Calculated properties

PBEsol predicts that CoPt(11-20) surface [R-3m, No. 166] (film thickness 8.0 Å) has a density of states within about 0.2 eV of the Fermi level of 1.236 states/eV per atom, a spin polarisation near the Fermi level of -67.44 % and a largest spin moment on one atom of 2.047 μB.

PBEsol gives a thin (111)-oriented layer of Fe₃Pt (ca. 9 Å thick, outermost iron exchanged for manganese) a density of states within about 0.2 eV of the Fermi level of 1.080 states/eV per atom, a spin polarisation near the Fermi level of -61.69 % and a largest spin moment on one atom of 3.739 μB.

r2SCAN+rVV10 predicts that MoSiC2 [P3m1] has a density of states within about 0.2 eV of the Fermi level of 0.285 states/eV per atom and a mean Fermi velocity of 3.668 10⁵ m/s.

PBEsol predicts that Ca₂P(10-11) surface [R-3m, No. 166] (film thickness 10.6 Å) has a density of states within about 0.2 eV of the Fermi level of 0.554 states/eV per atom.

r2SCAN predicts that CoNiCu(010) surface [Imm2, No. 44] (film thickness 7.2 Å) has a density of states within about 0.2 eV of the Fermi level of 0.764 states/eV per atom, a spin polarisation near the Fermi level of -58.67 % and a largest spin moment on one atom of 2.036 μB.

PBEsol+D3(BJ) predicts that MgGaN(100) surface [P4/nmm, No. 129] (film thickness 7.9 Å) has a density of states within about 0.2 eV of the Fermi level of 0.184 states/eV per atom.

LDA predicts that L21 MnNi₂Ge(110) surface (film thickness 8.2 Å) has a density of states within about 0.2 eV of the Fermi level of 0.654 states/eV per atom, a spin polarisation near the Fermi level of -22.20 % and a largest spin moment on one atom of 4.213 μB.

r2SCAN predicts that CoPdGe₂(100) surface [Pmn2₁, No. 31] (film thickness 5.1 Å) has a density of states within about 0.2 eV of the Fermi level of 0.626 states/eV per atom.

PBEsol gives the (100) surface of Ti2CSi [Imm2] (5.9 Å film) a density of states within about 0.2 eV of the Fermi level of 0.947 states/eV per atom.

PBE+D3(BJ) predicts that ordered Hf₀.₅Zr₀.₅AsBr [P2/m, No. 10] has a density of states within about 0.2 eV of the Fermi level of 0.296 states/eV per atom.

PBE predicts that W₃GeSi₅(100) surface [Fmm2, No. 42] (film thickness 9.1 Å) has a density of states within about 0.2 eV of the Fermi level of 0.540 states/eV per atom.

r2SCAN predicts that the (010) surface of BaAu2PbO4 [C2/m] (5.7 Å film) has a density of states within about 0.2 eV of the Fermi level of 0.487 states/eV per atom.

PBEsol gives a thin (001)-oriented layer of MnSe (with a thickness of about 8 Å) (remark: not the ground state) a density of states within about 0.2 eV of the Fermi level of 0.398 states/eV per atom, a spin polarisation near the Fermi level of -14.65 % and a largest spin moment on one atom of 4.172 μB.

LDA predicts that C54 TiSi₂(001) surface (film thickness 4.3 Å) has a density of states within about 0.2 eV of the Fermi level of 0.810 states/eV per atom.

PBE predicts that Ta₂NbP₃ [Amm2, No. 38] has a density of states within about 0.2 eV of the Fermi level of 0.167 states/eV per atom.

WC predicts that hexagonal close-packed Al(10-10) surface (film thickness 9.8 Å) has a density of states within about 0.2 eV of the Fermi level of 0.457 states/eV per atom.